## surface-fluorinated α-Al2O3(0001), 10.2 F nm⁻², reaction Al* + 3 F* + 3 Ga(NMe2)3(g) → Al vacancy + Al(NMe2)3(g) + 3 GaF(NMe2)2(g) at a top Al atom (originally bonded to 3 F and 3 O), for a reconstructed variant of the surface, lateral cell area 1.37 nm²
rev-vdW-DF2//r2SCAN+rVV10 results
remark: r2SCAN+rVV10 missed its lab check on which materials etch; the starting site has a lower form; the surface has many rebuilt forms, and lower ones may exist
overall reaction energy per removed atom: 4.97 eV

## α-AlF3(11-20), reaction Al* + 3 F* + 2 HCl(g) → Al vacancy + AlFCl2(g) + 2 HF(g) at a top Al atom (originally bonded to 5 F), 1.39 nm² cell
ωB97M-V//r2SCAN+rVV10 results
remark: r2SCAN+rVV10 missed its lab check on which materials etch
overall reaction energy per removed atom: 4.49 eV

## a-HfF4, reaction Hf* + 4 F* + 3 CH4(g) → Hf vacancy + HfF(CH3)3(g) + 3 HF(g) at a top Hf atom (originally bonded to 6 F), 1.39 nm² surface cell
RPBE//r2SCAN+rVV10 results
remark: r2SCAN+rVV10 missed its lab check on which materials etch; one site of one small amorphous model
overall reaction energy per removed atom: 7.72 eV

## β-ZrF4(100) slab with one ZrF4 unit added, reaction Zr* + 4 F* + 3 Al(CH3)3(g) → ZrF(CH3)3(g) + 3 AlF(CH3)2(g) at the added Zr atom (originally bonded to 6 F), 1.54 nm² surface cell
r2SCAN+rVV10 results
remark: this method missed its lab check on which materials etch
overall reaction energy per removed atom: 2.96 eV

## surface-fluorinated wurtzite ZnO(10-10), θ(F) = 11.9 nm⁻², reaction Zn* + 2 F* + CF3COOH(g) → Zn vacancy + ZnF(CF3COO)(g) + HF(g) at a top Zn atom (originally bonded to 4 F and 1 O), 1.34 nm² surface cell
ωB97M-V//r2SCAN+rVV10 results
remark: r2SCAN+rVV10 missed its lab check on which materials etch; the surface is metastable, as it has a lower form
overall reaction energy per removed atom: 2.54 eV

## InF3 bulk (R-3c), etch reaction InF3(s) + 3 CH4(g) → In(CH3)3(g) + 3 HF(g)
ωB97M-V//r2SCAN+rVV10 results
remark: only r2SCAN+rVV10 has a lab check's verdict
overall reaction energy per removed atom: 5.95 eV

## LaF3 (0001), reaction La* + 3 F* + HNMe2(g) → La vacancy + LaF2(NMe2)(g) + HF(g) at a top La atom (originally bonded to 9 F), 1.33 nm² surface cell
RPBE//r2SCAN+rVV10 results
remark: r2SCAN+rVV10 missed its lab check on which materials etch
overall reaction energy per removed atom: 4.57 eV

## YF3 (010), reaction Y* + 3 F* + 2 SiCl4(g) → Y vacancy + YFCl2(g) + 2 SiFCl3(g) at a top Y atom (originally bonded to 8 F), 1.66 nm² surface cell
RPBE//r2SCAN+rVV10 results
remark: r2SCAN+rVV10 missed its lab check on which materials etch
overall reaction energy per removed atom: 2.73 eV